First-principles data

- TiNb₂Ta₂C₅ (space group R3m, No. 160), neutral carbon-site vacancy (next to 3 Nb and 3 Ti), 40-atom supercell, elemental reference states: SOGGA (remark: doubtful: it includes the strain energy of another functional's geometry) defect formation energy 0.6 eV
- BaBS3 (space group P1), neutral S vacancy (site 1 of 6), 30-atom cell, from the pure elements: PET-OMat-S (machine-learned potential) defect formation energy 2.0 eV
- Zn₈S₄Se₃Te (space group P3m1, No. 156), neutral selenium-site vacancy (site 2 of 3), 48-atom supercell, elemental reference states: DFT (PBEsol) defect formation energy 3.4 eV
- Ti₃TaC₄ (space group Cmmm, No. 65), neutral carbon interstitial, 32-atom supercell, elemental reference states: HSE06 hybrid DFT (remark: doubtful: it includes the strain energy of another functional's geometry) defect formation energy 4.4 eV
- GaPt₅As (space group P4/mmm, No. 123), neutral arsenic-site vacancy, 28-atom supercell, elemental reference states: HSE06 hybrid DFT (remark: doubtful: it includes the strain energy of another functional's geometry) defect formation energy 3.8 eV
- Na3GaI4 (space group I4/mmm), neutral Ga-on-Na antisite (site 1 of 2), 32-atom cell, from the pure elements: BEEF-vdW (remark: doubtful: it includes the strain energy of another functional's geometry) defect formation energy 1.8 eV
- Zn₂Cd₂Se₃Te (space group Pm, No. 6), neutral cadmium on the tellurium site (next to 1 Cd and 3 Zn), 32-atom supercell, elemental reference states: r2SCAN meta-GGA defect formation energy 3.3 eV
- GaPdRhMg (space group F-43m, No. 216), neutral rhodium-site vacancy, 32-atom supercell, elemental reference states: DFT (PBEsol) defect formation energy 1.1 eV
- LaCaAsSe (space group R3m, No. 160), neutral calcium-site vacancy, 28-atom supercell, elemental reference states: HSE06 hybrid DFT (remark: doubtful: it includes the strain energy of another functional's geometry) defect formation energy 5.7 eV
- YScGa2N4 (space group P2/m), neutral Sc vacancy, 32-atom cell, from the pure elements: HSE06 hybrid DFT (remark: doubtful: it includes the strain energy of another functional's geometry) defect formation energy 10.4 eV
- Sn₃AlIr₄La₂ (space group P-4m2, No. 115), neutral aluminum on the iridium site (site 3 of 3), 30-atom supercell, elemental reference states: r2SCAN meta-GGA defect formation energy 0.8 eV
- Ag₂Au₃ (space group P4/m, No. 83), neutral silver-site vacancy, Au-rich environment, 30 atoms per supercell: OFR2 (remark: doubtful: it includes the strain energy of another functional's geometry) defect formation energy 0.7 eV
- SnNiMg₁₄ (space group Amm2, No. 38), neutral magnesium-site vacancy (site 2 of 7), 32-atom supercell, elemental reference states: PET-OMat-S (machine-learned potential) defect formation energy 0.8 eV
- filled skutterudite Ru₄ThP₁₂, neutral ruthenium-site vacancy, 34-atom supercell, elemental reference states: r2SCAN meta-GGA defect formation energy 6.0 eV
- SnCd₂Br₆ (space group C2/m, No. 12), neutral tin on the cadmium site, 36-atom supercell, elemental reference states: r2SCAN meta-GGA (remark: doubtful: it includes the strain energy of another functional's geometry) defect formation energy 0.9 eV
- TaZr₂HfSe₈ (space group C2/m, No. 12), neutral selenium-site vacancy (site 1 of 4), 24-atom supercell, elemental reference states: r²SCAN+D3(BJ) defect formation energy 3.9 eV